Calculated properties

Compound  Symmetry  Functional  Result
orthorhombic BiCr2O8Y  F222  r2SCAN+U  electron DOS effective mass 8.5 m_0; conduction-band effective DOS at 300 K 6.3e+20 cm^-3; E(next same-spin CB) − E(lowest CB) 0.02 eV; energy separation to the opposite-spin conduction band minimum 0.81 eV; hole effective mass 2.9 m_0; density-of-states mass md* for holes 2.0 m_0
monoclinic Cl6Co2KNa  C2/c  r2SCAN+U+rVV10  avg. spin mag. moment per Co (own + induced) 3 μ_B
monoclinic GaSc4Te3  P2/c  HSE06 hybrid DFT  theoretical E_gap 0.0 eV
tetragonal AgCaF6Mg  P4_2nm  r2SCAN meta-GGA  Mg-site Vzz -1.20 ×10²¹ V/m²; Mg quadrupolar asymmetry parameter ηQ 0.80; Mg NQCC (absolute value) 5.80 MHz; highest nuclear quadrupole resonance frequency of magnesium 1.58 MHz
MgPd2Au  Fm-3m  r2SCAN meta-GGA  mean net atomic charge of Mg from Bader analysis 1.61 e; mean net atomic charge of Pd from Bader analysis -0.55 e; mean net atomic charge of Au from Bader analysis -0.51 e
Sc2Hf2Rh3  R-3m  r2SCAN meta-GGA  distance between the nearest hafnium and rhodium atoms 2.71 Å; distance between the nearest scandium and rhodium atoms 2.84 Å
tetragonal Ag5SnZn4  P4/mmm  r2SCAN meta-GGA  Sn 5p orbital occupancy per atom 2.8; centroid of the occupied Sn 5p PDOS (EF = 0) -3.58 eV
orthorhombic Au3In4Pd4  Immm  r2SCAN meta-GGA  In 5p orbital occupancy per atom 2.1; centroid of the occupied In 5p PDOS (EF = 0) -3.80 eV